Formula  Space group  Functional  Computed smallest direct gap [eV]
InScN2  No. 156  LDA  0.820